First-principles data

compound & space group & method & result \\
\hline
trigonal Ti$_4$TaCrB$_4$ (titanium tantalum chromium boride) & P3m1 & HSE06 & electronic DOS in a window of about ±0.2 eV centered on the Fermi energy 0.308 states/eV per atom; spin polarization near the Fermi level -13.45 %; largest atomic spin magnetic moment 2.984 μ_B \\
hcp tantalum & - & rMS-RPBEl & electronic DOS in a window of about ±0.2 eV centered on the Fermi energy 1.283 states/eV per atom; relative energy E$_{rel}$ (reference: Cccm structure) 185.7 meV/atom \\